compound; case; theory; remark; result
amorphous SiO2 with 1.4 free OH per nm²; "etch step (*O)2SiF2 + Cl2(g) → (*O)SiClF2 + *OCl (Cl2 breaking the Si-O back bond; once the site has reacted with 1 HF), at the Si that starts bonded to F at 1.58, F at 1.58, O at 1.59 and O at 1.61 Å, whose 1.61 Å bond breaks, 1.45 nm² cell"; transition-state theory on HSE06-D3(BJ)//r2SCAN+rVV10 with a ωB97M-V cluster correction; "r2SCAN+rVV10 missed its lab check on barriers; a lower path may exist; one patch of a glass that a learned potential made; one site of one small amorphous model; other bonds change too; the surface is metastable, as it has a lower form"; "log10 of the rate of crossing the barrier in s⁻¹ (from the gas at 1 Torr, per free site, 25 °C) -49.4; log10 of the rate of crossing the barrier in s⁻¹ (from the gas at 1 Torr, per free site, 250 °C) -27.3; log10 of the rate of crossing the barrier in s⁻¹ (from the gas at 1 Torr, per free site, 600 °C) -15.4; log10 of the rate constant of crossing the barrier in s⁻¹ (from the adsorbed state, 25 °C) -45.0; log10 of the rate constant of crossing the barrier in s⁻¹ (from the adsorbed state, 250 °C) -20.7; log10 of the rate constant of crossing the barrier in s⁻¹ (from the adsorbed state, 600 °C) -7.7"
Cl-terminated Si(100)-(2×1) (one Cl per dimer atom); "etch step Cl2(g) → Cl (held as an anion, near the surface but with no covalent bond to it) + Cl (on the site's own Si and its neighbour Si), with the surface's Si-Si parted (the first reaction of Cl2 near the Si-Ge back bond of (*Ge)(*Si)(*SiCl)SiCl; Ge in place of one of the site's Si neighbours), simulation cell of 1.18 nm²"; transition-state theory on HSE06-D3(BJ)//r2SCAN+rVV10 with a ωB97M-V cluster correction; "r2SCAN+rVV10 missed its lab check on barriers; another bond may react more easily"; "log10 of the rate of crossing the barrier in s⁻¹ (from the gas at 1 Torr, per free site, 25 °C) -13.0; log10 of the rate of crossing the barrier in s⁻¹ (from the gas at 1 Torr, per free site, 250 °C) -6.3; log10 of the rate of crossing the barrier in s⁻¹ (from the gas at 1 Torr, per free site, 600 °C) -2.7; log10 of the rate constant of crossing the barrier in s⁻¹ (from the adsorbed state, 25 °C) -5.5; log10 of the rate constant of crossing the barrier in s⁻¹ (from the adsorbed state, 250 °C) 1.9"